First-principles data

Task: estimate the DFT (r2SCAN) result for an Y substitutional on Ir (YIr) in NbIr [P4/mmm] (1 out of 16) (remark: doubtful).
Answer: substitutional energy 2.42 eV